First-principles data

fluorosulfuryl azide in Cc, at a pressure of 1 GPa by rev-vdW-DF2 => calculated VBM–CBM gap 4.5 eV
Ca₂Au₂PAs in P3m1, at a pressure of 4 GPa by optB86b-vdW => calculated VBM–CBM gap 0.0 eV
Zn8SSe7 in P3m1 by AM05 => calculated VBM–CBM gap 1.3 eV
In₂Ga₂PSbAs₂ in Pm by HSE03+SOC => calculated VBM–CBM gap 0.2 eV
K2TiBr4Cl2 in I4/mmm by DFT-HSE06 => calculated VBM–CBM gap 2.5 eV
CsAgSe in P4/nmm by r²SCANh => calculated VBM–CBM gap 1.7 eV
full-Heusler ScPd₂Sn by PBEsol+SOC => calculated VBM–CBM gap 0.0 eV [lab value: band gap = 0 eV (BiF3 type, a metal, no gap)]
MgZn3S3Te in Amm2 by rMS-RPBEl => calculated VBM–CBM gap 1.5 eV
WTiSi₄ in P4/nmm by HSE03 => calculated VBM–CBM gap 0.0 eV
Fe3GaSi2 in P6/mmm by HSE03 => calculated VBM–CBM gap 0.0 eV
iron(II) sulfide in P6₃/mmc by BLYP => calculated VBM–CBM gap 0.0 eV [lab value: FeS (phase not stated): band gap = 0.1 eV]
Cd₂MnS₃ in P6₃mc by PBEsol+SOC (remark: not the ground state) => calculated VBM–CBM gap 0.3 eV